| Crystal | System | Method | Remark | Result |
|---|---|---|---|---|
| SiBrI<sub>2</sub>* dissociation into SiBrI* + I* on ScSi(010) (Sc/Si termination, c < a < b setting) | - | harmonic transition-state theory on r2SCAN+rVV10//rev-vdW-DF2 | the same calculation in rev-vdW-DF2 missed its lab check on barriers; further bonds break past the saddle | log10(k<sub>f</sub>/s⁻¹) at 200 °C 11.9; log10(k<sub>f</sub>/s⁻¹) at 300 °C 11.9; log10(k<sub>f</sub>/s⁻¹) at 400 °C 12.0; log10 of the reverse rate coefficient in s⁻¹ per surface site at 300 °C, for unit coverages of the reacting species 1.4 |
| diamond (C) | (H<sub>i</sub> + Ge<sub>C</sub>) complex, M<sub>tot</sub> = 0 μ_B at q = +1, M<sub>tot</sub> = 1 μ_B at q = 0 | HSE06 | it has rearranged away from the named sites; the pair isn't bound at some charges; such values missed their lab check | structural relaxation energy of the q = +1 state from the atomic positions of the q = 0 state 0.19 eV; S<sub>HR</sub> in charge state +1, from the geometry of charge state 0 3.0; effective phonon energy at charge +1, +1/0 configuration coordinate 64 meV; structural relaxation energy of the q = 0 state from the atomic positions of the q = +1 state 0.63 eV; S<sub>HR</sub> in charge state 0, from the geometry of charge state +1 6.3; effective phonon energy at charge 0, +1/0 configuration coordinate 101 meV |